First-principles data

Within LDA, AcAl3S6 [R3] is found to have an absorption length at 30.4 nm (TDDFT) of 188.5 nm, an absorption length at 58.4 nm (TDDFT) of 12.7 nm, a reflectivity at 30.4 nm (TDDFT) of 0.29 %, a reflectivity at 58.4 nm (TDDFT) of 9.4 % and a 1/e absorption depth at 30.4 nm normalised to that at 58.4 nm of 14.8.
Within LDA, TaOs4 [I4/m] is found to have an absorption length at 30.4 nm (TDDFT) of 11.6 nm, an absorption length at 58.4 nm (TDDFT) of 3.9 nm, a reflectivity at 30.4 nm (TDDFT) of 1.75 % and a reflectivity at 58.4 nm (TDDFT) of 42.5 %.
Within r2SCAN, Li4SCl2 [#166] is found to have an absorption length at 30.4 nm (TDDFT) of 612.0 nm, an absorption length at 58.4 nm (TDDFT) of 19.6 nm, a reflectivity at 30.4 nm (TDDFT) of 0.14 %, a reflectivity at 58.4 nm (TDDFT) of 5.1 % and a 1/e absorption depth at 30.4 nm normalised to that at 58.4 nm of 31.3.
KSCl6 [#166] was studied in LDA, where its absorption length at 30.4 nm (TDDFT) equals 140.3 nm, its absorption length at 58.4 nm (TDDFT) equals 10.0 nm, its reflectivity at 30.4 nm (TDDFT) equals 0.46 %, its reflectivity at 58.4 nm (TDDFT) equals 8.0 % and its 1/e absorption depth at 30.4 nm normalised to that at 58.4 nm equals 14.0.
Within LDA, Mo2C [P-31m] is found to have an absorption length at 30.4 nm (TDDFT) of 7.7 nm, an absorption length at 58.4 nm (TDDFT) of 6.0 nm, a reflectivity at 30.4 nm (TDDFT) of 2.35 % and a reflectivity at 58.4 nm (TDDFT) of 30.4 %.
WRu2B5 [P-3m1] was studied in LDA, where its absorption length at 30.4 nm (TDDFT) equals 24.9 nm, its absorption length at 58.4 nm (TDDFT) equals 5.7 nm, its reflectivity at 30.4 nm (TDDFT) equals 0.88 % and its reflectivity at 58.4 nm (TDDFT) equals 39.5 %.
hexagonal Li3P [P63/mmc] was studied in LDA, where its absorption length at 30.4 nm (TDDFT) equals 809.9 nm, its absorption length at 58.4 nm (TDDFT) equals 57.9 nm, its reflectivity at 30.4 nm (TDDFT) equals 0.03 %, its reflectivity at 58.4 nm (TDDFT) equals 2.3 % and its 1/e absorption depth at 30.4 nm normalised to that at 58.4 nm equals 14.0.
Within r2SCAN, Os2AlSi [Pmma] is found to have an absorption length at 30.4 nm (TDDFT) of 26.6 nm, an absorption length at 58.4 nm (TDDFT) of 6.8 nm, a reflectivity at 30.4 nm (TDDFT) of 1.21 % and a reflectivity at 58.4 nm (TDDFT) of 35.7 %.
Re3BeAlSi4 [#8] was studied in LDA, where its absorption length at 30.4 nm (TDDFT) equals 70.2 nm, its absorption length at 58.4 nm (TDDFT) equals 11.4 nm, its reflectivity at 30.4 nm (TDDFT) equals 0.34 % and its reflectivity at 58.4 nm (TDDFT) equals 42.9 %.
RhIr [#12] was studied in r2SCAN, where its absorption length at 30.4 nm (TDDFT) equals 12.5 nm, its absorption length at 58.4 nm (TDDFT) equals 3.5 nm, its reflectivity at 30.4 nm (TDDFT) equals 2.57 % and its reflectivity at 58.4 nm (TDDFT) equals 30.9 %.
WRu3B8 [#25] was studied in LDA, where its absorption length at 30.4 nm (TDDFT) equals 23.1 nm, its absorption length at 58.4 nm (TDDFT) equals 5.8 nm, its reflectivity at 30.4 nm (TDDFT) equals 1.05 % and its reflectivity at 58.4 nm (TDDFT) equals 35.5 %.
Within LDA, Ir2Pt2B [#156] is found to have an absorption length at 30.4 nm (TDDFT) of 11.4 nm, an absorption length at 58.4 nm (TDDFT) of 4.0 nm, a reflectivity at 30.4 nm (TDDFT) of 2.72 % and a reflectivity at 58.4 nm (TDDFT) of 31.3 %.
Within LDA, cotunnite-type tin dichloride [#62] is found to have an absorption length at 30.4 nm (TDDFT) of 70.9 nm, an absorption length at 58.4 nm (TDDFT) of 15.5 nm, a reflectivity at 30.4 nm (TDDFT) of 0.15 %, a reflectivity at 58.4 nm (TDDFT) of 3.8 % and a 1/e absorption depth at 30.4 nm normalised to that at 58.4 nm of 4.6.
Mo2CH [#194] was studied in LDA, where its absorption length at 30.4 nm (TDDFT) equals 7.5 nm, its absorption length at 58.4 nm (TDDFT) equals 5.6 nm, its reflectivity at 30.4 nm (TDDFT) equals 2.55 % and its reflectivity at 58.4 nm (TDDFT) equals 38.6 %.
Within LDA, HfMnB4 [#65] is found to have an absorption length at 30.4 nm (TDDFT) of 12.9 nm, an absorption length at 58.4 nm (TDDFT) of 7.2 nm, a reflectivity at 30.4 nm (TDDFT) of 1.59 % and a reflectivity at 58.4 nm (TDDFT) of 33.9 %.
Within LDA, LaZr2Os5Ir [#107] is found to have an absorption length at 30.4 nm (TDDFT) of 13.9 nm, an absorption length at 58.4 nm (TDDFT) of 6.4 nm, a reflectivity at 30.4 nm (TDDFT) of 2.04 % and a reflectivity at 58.4 nm (TDDFT) of 18.0 %.
Within LDA, ReOsB4 [#187] is found to have an absorption length at 30.4 nm (TDDFT) of 32.3 nm, an absorption length at 58.4 nm (TDDFT) of 5.5 nm, a reflectivity at 30.4 nm (TDDFT) of 1.19 % and a reflectivity at 58.4 nm (TDDFT) of 42.9 %.
IrPtB [P-3m1] was studied in LDA, where its absorption length at 30.4 nm (TDDFT) equals 10.8 nm, its absorption length at 58.4 nm (TDDFT) equals 4.4 nm, its reflectivity at 30.4 nm (TDDFT) equals 2.81 % and its reflectivity at 58.4 nm (TDDFT) equals 33.7 %.
Within r2SCAN, SrAl2Sb2O7 [#155] is found to have an absorption length at 30.4 nm (TDDFT) of 28.5 nm, an absorption length at 58.4 nm (TDDFT) of 12.8 nm, a reflectivity at 30.4 nm (TDDFT) of 0.48 % and a reflectivity at 58.4 nm (TDDFT) of 4.9 %.
Within LDA, ScMo3B4 [#38] is found to have an absorption length at 30.4 nm (TDDFT) of 8.4 nm, an absorption length at 58.4 nm (TDDFT) of 7.7 nm, a reflectivity at 30.4 nm (TDDFT) of 2.56 % and a reflectivity at 58.4 nm (TDDFT) of 28.9 %.
GdP5 [#11] was studied in LDA, where its absorption length at 30.4 nm (TDDFT) equals 54.4 nm, its absorption length at 58.4 nm (TDDFT) equals 27.3 nm, its reflectivity at 30.4 nm (TDDFT) equals 0.45 %, its reflectivity at 58.4 nm (TDDFT) equals 5.7 % and its 1/e absorption depth at 30.4 nm normalised to that at 58.4 nm equals 2.0.
Within LDA, BaBe2Cl6 [#2] is found to have an absorption length at 30.4 nm (TDDFT) of 163.9 nm, an absorption length at 58.4 nm (TDDFT) of 8.1 nm, a reflectivity at 30.4 nm (TDDFT) of 0.45 %, a reflectivity at 58.4 nm (TDDFT) of 15.3 % and a 1/e absorption depth at 30.4 nm normalised to that at 58.4 nm of 20.3.
Within LDA, Cs2NaCrCl6 [#225] is found to have an absorption length at 30.4 nm (TDDFT) of 115.5 nm, an absorption length at 58.4 nm (TDDFT) of 9.9 nm, a reflectivity at 30.4 nm (TDDFT) of 0.33 %, a reflectivity at 58.4 nm (TDDFT) of 12.9 % and a 1/e absorption depth at 30.4 nm normalised to that at 58.4 nm of 11.7.
lithium metathioborate [#122] was studied in r2SCAN, where its absorption length at 30.4 nm (TDDFT) equals 201.0 nm, its absorption length at 58.4 nm (TDDFT) equals 13.6 nm, its reflectivity at 30.4 nm (TDDFT) equals 0.32 %, its reflectivity at 58.4 nm (TDDFT) equals 15.9 % and its 1/e absorption depth at 30.4 nm normalised to that at 58.4 nm equals 14.8.
MgO [Fm-3m] was studied in LDA, where its absorption length at 30.4 nm (TDDFT) equals 32.6 nm, its absorption length at 58.4 nm (TDDFT) equals 7.9 nm, its reflectivity at 30.4 nm (TDDFT) equals 0.36 %, its reflectivity at 58.4 nm (TDDFT) equals 18.5 % and its 1/e absorption depth at 30.4 nm normalised to that at 58.4 nm equals 4.1.
Within LDA, LiRaCl3 [#127] is found to have an absorption length at 30.4 nm (TDDFT) of 154.5 nm, an absorption length at 58.4 nm (TDDFT) of 7.8 nm, a reflectivity at 30.4 nm (TDDFT) of 0.38 %, a reflectivity at 58.4 nm (TDDFT) of 18.2 % and a 1/e absorption depth at 30.4 nm normalised to that at 58.4 nm of 19.9.
Within LDA, Cs2NaVCl6 [#225] is found to have an absorption length at 30.4 nm (TDDFT) of 97.7 nm, an absorption length at 58.4 nm (TDDFT) of 10.1 nm, a reflectivity at 30.4 nm (TDDFT) of 0.29 %, a reflectivity at 58.4 nm (TDDFT) of 12.9 % and a 1/e absorption depth at 30.4 nm normalised to that at 58.4 nm of 9.6.
Within LDA, elpasolite caesium lithium yttrium chloride [#225] is found to have an absorption length at 30.4 nm (TDDFT) of 78.5 nm, an absorption length at 58.4 nm (TDDFT) of 11.8 nm, a reflectivity at 30.4 nm (TDDFT) of 0.51 %, a reflectivity at 58.4 nm (TDDFT) of 11.4 % and a 1/e absorption depth at 30.4 nm normalised to that at 58.4 nm of 6.6.
BC2N [#160] was studied in r2SCAN, where its absorption length at 30.4 nm (TDDFT) equals 23.9 nm, its absorption length at 58.4 nm (TDDFT) equals 4.8 nm, its reflectivity at 30.4 nm (TDDFT) equals 4.6 % and its reflectivity at 58.4 nm (TDDFT) equals 40.7 %.
Within LDA, MgIr2B2 [#129] is found to have an absorption length at 30.4 nm (TDDFT) of 16.3 nm, an absorption length at 58.4 nm (TDDFT) of 6.9 nm, a reflectivity at 30.4 nm (TDDFT) of 1.32 % and a reflectivity at 58.4 nm (TDDFT) of 22.5 %.
ThP2 [Pnma] was studied in LDA, where its absorption length at 30.4 nm (TDDFT) equals 39.7 nm, its absorption length at 58.4 nm (TDDFT) equals 15.9 nm, its reflectivity at 30.4 nm (TDDFT) equals 0.91 %, its reflectivity at 58.4 nm (TDDFT) equals 6.4 % and its 1/e absorption depth at 30.4 nm normalised to that at 58.4 nm equals 2.5.
WBeB [#187] was studied in LDA, where its absorption length at 30.4 nm (TDDFT) equals 22.4 nm, its absorption length at 58.4 nm (TDDFT) equals 6.8 nm, its reflectivity at 30.4 nm (TDDFT) equals 0.30 % and its reflectivity at 58.4 nm (TDDFT) equals 44.1 %.